When gaseous MoCpCl2⁻ (triplet, anion of: dichloro(cyclopentadienyl)molybdenum) is calculated with PBE0-D3(BJ)//ωB97X-D3(BJ) (remark: the singlet is spin-contaminated, so the true gap may differ much), the E(singlet) − E(triplet) is 0.33 eV.
When gaseous V(NEtMe)3 (name: tris(ethylmethylamido)vanadium) is calculated with r2SCAN-D4//ωB97X-D3(BJ) (remark: the singlet is spin-contaminated, so the true gap is probably about twice this), the E(singlet) − E(triplet) is 0.44 eV.
When gaseous TiEt⁺ (triplet, rearranged, cation of: ethyltitanium) is calculated with r2SCAN-D4//ωB97X-D3(BJ) (remark: the singlet is spin-contaminated, so the true gap is probably about twice this), the E(singlet) − E(triplet) is 0.45 eV.
When gaseous Mo(NtBu)Cl2 (name: (tert-butylimido)dichloromolybdenum) is calculated with r2SCAN-D4//ωB97X-D3(BJ) (remark: the singlet is spin-contaminated, so the true gap is probably about twice this), the E(singlet) − E(triplet) is 0.19 eV.